Computed values

HSE06 hybrid DFT gives a pair made of interstitial O and a H interstitial in corundum (Al2O3) (charge 0, spin 1/2, about C1 symmetry, nucleus: Al with 6 O at 1.84 to 2.06 Å, 1.89 Å from the atom with the most spin) (remark: this charge is never the stable one; the sign means little, as η is near 1) a quadrupole coupling eQVzz/h of ²⁷Al of -5.42 MHz and a field-gradient asymmetry η of 0.95.
r2SCAN on HSE06 geometries gives a pair made of a H interstitial and a N vacancy defect in wurtzite AlN (No. 186) (charge +1, spin 1/2, about C1 symmetry, nucleus: Al with 1 H at 1.79 Å and 3 N at 1.84 to 1.85 Å, 3.43 Å from the atom with the most spin) (remark: this charge is never the stable one) a quadrupole coupling eQVzz/h of ²⁷Al of 18.6 MHz and a net spin on the atom (in its Voronoi cell) of 0.016 electrons.